Computed values

[rev-vdW-DF2] otherwise H-covered Si(001)-2×1, with its top layer of Ge, band of the antisymmetric B-H stretch of BH2 bonded to two Ge (one mode per cell) at the reacting site after the step B2H6(g) → BH3* + BH3(g) (at the two atoms of one dimer (bare Ge and bare Ge)), simulation cell of 2.4 nm² (remark: not checked against measurements; the product may have lower forms): out-of-plane IR intensity per cell = 0.0 km/mol
[r2SCAN+rVV10] OH-terminated α-cristobalite SiO2(101) with 4.9 single Si-OH groups per nm², band of the O-H stretch of hydrogen-bonded OH bonded to Si (the higher in wavenumber of 2 such; one mode per cell) at the reacting site after the step O-H* + Hf(MeCp)2Me(OMe) → O-Hf(MeCp)2(OMe)* + CH4, simulation cell of 1.6 nm² (remark: not checked against measurements; the product may have lower forms): out-of-plane IR intensity per cell = 310 km/mol